Computed values

Crystal  Symmetry  Method  Result
La5GeTe4  #87  r2SCAN+rVV10  Vzz(Ge) 4.04 ×10²¹ V/m²; asymmetry parameter η of the Ge EFG tensor 0.00; Ge NQCC (absolute value) 19.2 MHz; frequency of the uppermost Ge NQR line 3.19 MHz; Vzz(Te) 3.06 ×10²¹ V/m²; asymmetry parameter η of the Te EFG tensor 0.00
Hf2ZrSb  #63  r²SCAN  Vzz(Hf) 4.50 ×10²¹ V/m²; asymmetry parameter η of the Hf EFG tensor 0.50; Hf NQCC (absolute value) 367 MHz; frequency of the uppermost Hf NQR line 76.5 MHz; Vzz(Zr) 6.52 ×10²¹ V/m²; asymmetry parameter η of the Zr EFG tensor 0.83
Y2Fe3Si5  Ibam  r²SCAN  Vzz(Y) 4.61 ×10²¹ V/m²; asymmetry parameter η of the Y EFG tensor 0.18
FeSeO4  #31  r2SCAN+U  Vzz(Fe) 17.6 ×10²¹ V/m²; asymmetry parameter η of the Fe EFG tensor 0.21; Vzz(Se) -5.68 ×10²¹ V/m²; asymmetry parameter η of the Se EFG tensor 0.03
PdPtCu4  Cmcm  r²SCAN  Vzz(Pd) 2.60 ×10²¹ V/m²; asymmetry parameter η of the Pd EFG tensor 0.05; Pd NQCC (absolute value) 41.5 MHz; frequency of the uppermost Pd NQR line 12.4 MHz
Dy5Tl3  #193  r²SCAN  Vzz(Tl) 39.5 ×10²¹ V/m²; asymmetry parameter η of the Tl EFG tensor 0.08
RhPdB  Fdd2  r²SCAN  Vzz(B) 0.56 ×10²¹ V/m²; asymmetry parameter η of the B EFG tensor 0.96; B NQCC (absolute value) 0.553 MHz; frequency of the uppermost B NQR line 0.316 MHz
TlSc2I6  #12  r2SCAN+rVV10  Vzz(Tl) -4.38 ×10²¹ V/m²; asymmetry parameter η of the Tl EFG tensor 0.27; Vzz(Sc) 2.18 ×10²¹ V/m²; asymmetry parameter η of the Sc EFG tensor 0.43; Sc NQCC (absolute value) 11.6 MHz; frequency of the uppermost Sc NQR line 2.43 MHz
Y2IrPd3Ge4  #115  r²SCAN  Vzz(Y) 2.37 ×10²¹ V/m²; asymmetry parameter η of the Y EFG tensor 0.20
Tl2ScInBr6  #148  r2SCAN+rVV10  Vzz(In) 3.43 ×10²¹ V/m²; asymmetry parameter η of the In EFG tensor 0.00; In NQCC (absolute value) 64.0 MHz; frequency of the uppermost In NQR line 10.7 MHz; Vzz(Br) 10.5 ×10²¹ V/m²; asymmetry parameter η of the Br EFG tensor 0.21
Y2Pd4ZnGe3  #115  r²SCAN  Vzz(Y) 2.40 ×10²¹ V/m²; asymmetry parameter η of the Y EFG tensor 0.66; Vzz(Zn) -1.09 ×10²¹ V/m²; asymmetry parameter η of the Zn EFG tensor 0.00; Zn NQCC (absolute value) 3.21 MHz; frequency of the uppermost Zn NQR line 0.964 MHz
Sr6CaMn4O13  P21  r2SCAN+U  Vzz(Ca) -1.69 ×10²¹ V/m²; asymmetry parameter η of the Ca EFG tensor 0.49; Ca NQCC (absolute value) 1.67 MHz; frequency of the uppermost Ca NQR line 0.348 MHz
Mn3In2Cl8  #12  r2SCAN+U+rVV10  Vzz(In) -3.63 ×10²¹ V/m²; asymmetry parameter η of the In EFG tensor 0.17; In NQCC (absolute value) 67.8 MHz; frequency of the uppermost In NQR line 11.3 MHz
Sc4Ga2O  #11  r²SCAN  Vzz(O) -0.29 ×10²¹ V/m²; asymmetry parameter η of the O EFG tensor 0.92; O NQCC (absolute value) 0.178 MHz; frequency of the uppermost O NQR line 0.048 MHz
RbPuIrO6  #12  r2SCAN+U  Vzz(Rb) -0.58 ×10²¹ V/m²; asymmetry parameter η of the Rb EFG tensor 0.85; Rb NQCC (absolute value) 1.86 MHz; frequency of the uppermost Rb NQR line 1.04 MHz
Y2Ni3CuSn4  P-4m2  r²SCAN  Vzz(Y) 2.35 ×10²¹ V/m²; asymmetry parameter η of the Y EFG tensor 0.32; Vzz(Cu) -0.22 ×10²¹ V/m²; asymmetry parameter η of the Cu EFG tensor 0.00; Cu NQCC (absolute value) 1.17 MHz; frequency of the uppermost Cu NQR line 0.586 MHz